With r2SCAN+rVV10, with independent particles, we obtain for LaIr₂CdBi₂ (space group P4̄m2) an extinction coefficient k of the film at 248 nm of 2.38 and a thin-film refractive index (n) at λ = 248 nm of 2.38. With Boltzmann equation in r2SCAN+U, we obtain for perovskite CuSeO3 (space group Pnma) a wave-like tunneling fraction of the lattice thermal conductivity at 300 K from the Boltzmann transport equation with r2SCAN+U of 6.00 % and an average frequency-normalised phonon broadening at 300 K from r2SCAN+U Boltzmann transport calculations of 2.00 %. Calculations on NbVO₅ (space group Pnma) with r2SCAN+U yield a magnetization M of 0.00 μB/atom. Calculations on NbON (space group Pbca) with r2SCAN+rVV10 yield a formation energy of -2.05 eV per atom. Calculations on B6TeO12 (space group R-3) with r²SCAN yield a mean atomic volume of 10.2 A^3/atom. With r2SCANh, we obtain for CaTaNbO6 (space group P3) a static relative permittivity of 19.0. Calculations on GeW₂O₆ (space group Pbcn) with r2SCAN+U yield a formation energy of -1.93 eV per atom. Calculations on Ta₈WRe₃Au₁₂ (space group P4mm) with Meep, on r2SCAN yield a wire grid polarizer contrast ratio at 365 nm of 29.6 dB and a wire-grid transmission for the passed polarisation at 365 nm of 65 %.